- Cs2Bi2O5 [P1], -2.25% uniaxial strain along [100], other dimensions held: DFT (PBEsol) lowest optical phonon at the zone centre (negative if imaginary) 35.49 cm⁻¹, mean electronic relative permittivity 4.215, long-wavelength refractive index (mean over directions) 2.053
- hexagonal CePdAs [P6₃/mmc]: DFT (PBEsol) net moment 0.33 μB/atom
- tetragonal Ti₂N₂O [I4/mmm]: DFT (PBEsol) (remark: without LO-TO splitting) top optical phonon 773 cm-1
- TaW5Nb2 [I4/mmm]: DFT (r2SCAN) energy of formation -0.07 eV/atom
- ZrTiPd [P4/nmm], +1.6% biaxial strain in the (001) plane, other dimensions held: DFT (PBEsol) density of states within about 0.2 eV of the Fermi level 0.820 states/eV per atom, energy relative to the unstrained cell 8.030 meV/atom, mean in-plane stress, positive in tension 4.603 GPa
- cubic ordered Mg₀.₇₅Hg₀.₂₅S [P4̄3m]: DD-r2SCANH computed band gap 3.55 eV
- orthorhombic AuP [Imma]: DFT (PBEsol) lowest optical phonon at the zone centre (negative if imaginary) 48.18 cm⁻¹
- tetragonal Sc₂RhSn [P4/mmm]: PBEsol+DMFT largest lasting moment of a d shell in the paramagnet 0.049 μB, largest instantaneous moment of a d shell 1.190 μB, mass enhancement of the quasiparticles 1.034
- monoclinic LaLu₂Y₃Bi₆ [C2/m]: DFT (PBEsol) energy of formation -0.90 eV/atom
- tetragonal ordered Si₀.₅Ge₀.₁Sn₀.₄ [I4̄m2]: SCAN (remark: doubtful) mean electron mass 0.10 m_e
- orthorhombic RuRh₃ [Cmmm]: DFT (r2SCAN) (remark: without LO-TO splitting) top optical phonon 234 cm-1
- trigonal ordered Mg₀.₅Hg₀.₅BeTe₂ [P3m1]: DFT (r2SCAN) computed band gap 1.23 eV
- monoclinic PbSn₂ZnSe₃S [Cm]: hybrid DFT (HSE06) computed band gap 1.28 eV
- monoclinic Cu₃PSSe₃ [Cm]: TASK hole mass (harmonic mean over directions) 0.345 m_e
- CsMgBr3 [P63/mmc]: DFT (r2SCAN) lowest optical phonon at the zone centre (negative if imaginary) 33.20 cm⁻¹, mean lattice thermal conductivity at 300 K 0.839 W/(m K), lattice thermal conductivity across the c axis at 300 K 0.338 W/(m K), lattice thermal conductivity along the c axis at 300 K 1.842 W/(m K), mean lattice thermal conductivity at 300 K with a single isotope of each element 0.847 W/(m K)
- Cu2Ni3Sn2 [R-3m], on the lattice of Au2Ni3Sn2: hybrid DFT (HSE06) computed band gap 0.00 eV
- B-ditantalum pentoxide [C2/c]: hybrid DFT (HSE06) energy of formation -2.93 eV/atom; vs experimental value: Ta2O5 (phase not stated): formation enthalpy = -486 kcal/mol, or -3.011 eV/atom (298 K)
- orthorhombic FrCsRb₂Pt₂H₄ [Amm2]: DFT (r2SCAN) highest zone-centre vibration of the computed cell 1988 cm⁻¹, energy of mixing from Fr3CsPt2H4 and CsRb3Pt2H4 in the Amm2 structure 3.666 meV/atom
- Ti2TaMo3 [P4mm]: EAM (force field) elastic constant C44 99.93 GPa, Poisson's ratio (Hill average) 0.307
- Ti4N3 [Cmmm], -2.25% uniaxial strain along [010], other dimensions held: DFT (r2SCAN) (remark: without LO-TO splitting) top optical phonon 652 cm-1
- orthorhombic ordered Al₁.₅Ga₀.₅CO [Fmm2]: DFT (PBEsol) mean electron mass 0.26 m_e
- hexagonal InAg [P6₃/mmc]: DFT (r2SCAN) density of states within about 0.2 eV of the Fermi level 0.416 states/eV per atom, mean Fermi velocity 11.00 10⁵ m/s
- orthorhombic Nb₅Mo [Cmmm]: r2SCAN-L density of states within about 0.2 eV of the Fermi level 1.299 states/eV per atom
- LaGd2In [P4/mmm]: DFT (r2SCAN) (remark: not the ground state) volume 31.4 Å³/atom